{"compound": "SrLi2Se2", "space_group": "P-3m1", "system": "neutral selenium-site vacancy (V_Se), supercell size: 30 atoms, reference: pure elements", "method": "r2SCAN meta-GGA", "defect formation enthalpy ΔH_f [eV]": 5.18}